DFT results

We ran r2SCAN, of the electrons alone on Ra2LaI2Br5 [P21/m] and found that its birefringence magnitude is 0.059 and its refr. index is 1.993.